Computed values

formula & symmetry & theory & rigidity modulus [GPa] & modulus of elasticity [GPa] \\
\hline
AgV3O8 & P21/m & r2SCAN meta-GGA & 29 & 75 \\